Simulation summary

According to DFT (r2SCAN), orthorhombic ScHf2Ir2PtBiSb2 (Imm2) has a calculated electronic band gap of 0.7 eV.

At the DFT (r2SCAN) level, orthorhombic CoFe2Te3 (Pmmn) shows a volume of 26 Å^3/atom.

According to DFT (r2SCAN), the (0001) surface of CaLuHf2N4 (R-3m) has an E_surf of 1.8 J/m^2.

At the DFT (r2SCAN) level, rhombohedral BaTi2SnO6 (R3m) shows a calculated electronic band gap of 1.9 eV.

According to r2SCAN+rVV10, tetragonal MgAs4 (P41212) has a magnetization M of 0.0 μ_B/atom.

At the hybrid DFT (HSE06) level, hexagonal BaPt (P63/mmc) shows a calculated electronic band gap of 0.0 eV.

At the full matrix elements in PBEsol, on HSE06's bands level, monoclinic CuAlTeSe (Cc) (carriers: electrons) shows a μn computed using full matrix elements of 1700 cm² V⁻¹ s⁻¹.

According to DFT (r2SCAN), HfZrCo2Sb2 (P-4m2) has an incompressibility of 149 GPa.

According to an optimally tuned hybrid (PBE-based), chalcopyrite CuBTe2 has a tuned SR EXX fraction of 29.3 % and a mean-square spread of the Wannier orbital chosen for optimal tuning of 3.08 Å².

At the DFT (r2SCAN) level, MgHf3B8 (P6/mmm) shows an incompressibility of 218 GPa.

According to DFT (r2SCAN), hexagonal Ba2Ge (P-62m) has a shear modulus of elasticity of 12 GPa and an E of 32 GPa.

At the DFT (r2SCAN) level, rhombohedral RbZn2InO4 (R-3m) (temperature: 300) shows a r2SCAN-BTE phonon thermal conductivity at 300 K, maximised over all directions of 13.34 W/mK, an isotopically pure average lattice thermal conductivity at 300 K (r2SCAN, BTE) of 11.91 W/mK, a τ_4ph⁻¹/τ_tot⁻¹ for heat-carrying modes (r2SCAN-BTE, T = 300 K) of 7.6 %, a Λ50 at 300 K (phonon BTE, r2SCAN) of 44.0 nm, a r2SCAN phonon thermal conductivity in the a direction at 300 K from Boltzmann transport theory of 13.34 W/mK and a r2SCAN lattice thermal conductivity κL in the b direction at 300 K from the phonon Boltzmann equation of 13.34 W/mK.

At the r2SCAN+rVV10 level, orthorhombic GaSbSe (Pnma) shows a volume of 27 Å^3/atom.

According to AMSET without the carriers' screening of phonons (r2SCAN's bands fitted to HSE06's, with spin-orbit coupling), rhombohedral LiHf2Co2CuSn2 (R3m) (temperature: 300, bands: hse06, carriers: holes, doping: 19) has an AMSET thermopower at 300 K for 10¹⁹ cm⁻³ hole doping of 425 uV/K, an AMSET-calculated p-type power factor maximized over carrier concentration at 300 K of 92.5 μW/(cm K²), a (S²σ)_max for hole doping along the highest-PF axis (AMSET, T = 300 K) of 105.3 μW/(cm K²), a p-type power factor anisotropy at 300 K (AMSET, best-axis peak over worst-axis value at the same doping) of 1.2 and a maximum p-type thermoelectric figure of merit at 300 K (assumed κL) of 1.15.

At the r2SCAN+rVV10 level, trigonal BaCu2SnTe4 (P3121) shows a shear modulus of elasticity of 19 GPa and an E of 48 GPa.

At the r2SCAN+U+rVV10 level, NiAs2O6 (P-31m) shows a magnetization M of 0.0 μ_B/atom.